DFT results

According to PBEsol, Ni substituting for In (site 1 of 3) in In7Te10 (space group R32) (1 in 14) (remark: doubtful) has a net spin moment of the cell of 0.198 μB and a largest spin moment on one atom of 0.052 μB. According to rev-vdW-DF2, a neutral selenium vacancy in monoclinic Sb₂S₂Se (space group C2/m, #12) (30-atom cell, chemical potentials of the pure elements) (remark: doubtful: it includes the strain energy of another functional's geometry) has a formation energy of 1.55 eV. According to r2SCAN, the (100) surface of BaIr2In5 (space group Immm) (4.3 Å film) has a mean distance to the nearest neighbour of 2.728 Å, a distance between the film's outermost nuclei of 2.478 Å and a shortest distance between two atoms of 2.627 Å. According to r2SCAN+rVV10, neutral nickel on the germanium site (site 2 of 3) in monoclinic SrNiGe₂ (space group P2/m, #10) (32-atom cell, chemical potentials of the pure elements) has a formation energy of 0.94 eV. At the HSE03 level, a (010)-oriented surface of monoclinic PdNiSn₄ (space group P2₁/c, #14) (7.0-Å-thick slab) shows a computed band gap of 0.00 eV. At the PBEsol level, sodium replacing calcium in trigonal Ca₃AuSn₃Ge₂ (space group P31m, #157) (1-in-9 replacement) shows a density of states within about 0.4 eV of the Fermi level of 0.391 states/eV per atom. At the PBEsol level, a (100)-oriented surface of monoclinic CaTl₂Br₄ (space group C2/m, #12) (18.3-Å-thick slab) shows a surface energy of 0.09 J/m2. According to r2SCAN, triclinic Si₆CGe₅ (space group P1, #1) has a lattice constant a of 5.333 Å, a lattice constant b of 6.516 Å and a lattice constant c of 7.564 Å.